Compound; Space group; System; Method; Remark; Result
zinc-blende Sn0.5Ge0.5; -; at 6 GPa; revPBE; -; total DOS at the Fermi energy 0.009 states/eV per atom
WC-type NTa; -; -; AM05; -; total DOS at the Fermi energy 0.034 states/eV per atom
WC-type NV; -; at 9 GPa; LDA; -; total DOS at the Fermi energy 0.144 states/eV per atom
CoPdAgIn; F-43m; at 4 GPa; PBE; -; "total DOS at the Fermi energy 1.347 states/eV per atom; mean carrier speed at the Fermi energy 2.188 10⁵ m/s; spin polarization near the Fermi level -73.75 %; max. atomic spin moment ms 1.538 μB"
PtNiSi; F-43m; -; PBE; -; "total DOS at the Fermi energy 0.616 states/eV per atom; mean carrier speed at the Fermi energy 6.657 10⁵ m/s"
monoclinic Al4Mg3; C2/m; +2% biaxial strain in the (001) plane; rev-vdW-DF2; -; total DOS at the Fermi energy 0.399 states/eV per atom
trigonal ReS2Se2Sn; P3m1; -3% uniaxial strain along [11-20], other dimensions held; PBE+D3(BJ); -; "total DOS at the Fermi energy 0.534 states/eV per atom; E_strained − E_unstrained 6.865 meV/atom; uniaxial stress (tension positive) -3.532 GPa"
hexagonal CoRh; P-6m2; -; PBE; -; "total DOS at the Fermi energy 1.044 states/eV per atom; mean carrier speed at the Fermi energy 3.719 10⁵ m/s; spin polarization near the Fermi level -27.58 %; max. atomic spin moment ms 1.912 μB"
hexagonal ordered W0.4Mo0.6N; P-6m2; +1.6% uniaxial strain along [0001]; r2SCAN+rVV10; doubtful; total DOS at the Fermi energy 0.594 states/eV per atom
tetragonal HfN4Ta3; P4/mmm; -; PBE; -; total DOS at the Fermi energy 0.403 states/eV per atom
NiCu; P-6m2; -; PBE; -; total DOS at the Fermi energy 0.723 states/eV per atom
HfSeTe; C2/m; -1% uniaxial strain along [010]; PBE+D3(BJ); -; "total DOS at the Fermi energy 0.156 states/eV per atom; E_strained − E_unstrained 0.694 meV/atom; uniaxial stress (tension positive) -0.774 GPa"
NiSi2; Fm-3m; -; PBE; -; total DOS at the Fermi energy 0.305 states/eV per atom
PbRuO3; Pm-3m; at 10 GPa; r2SCAN; -; "total DOS at the Fermi energy 0.268 states/eV per atom; spin polarization near the Fermi level -46.81 %; max. atomic spin moment ms 1.116 μB"
tetragonal AuLiSb; P4/nmm; -; LDA; -; total DOS at the Fermi energy 0.463 states/eV per atom
monoclinic MgS2Se2Ti2; C2/m; -; r2SCAN+rVV10; -; total DOS at the Fermi energy 0.612 states/eV per atom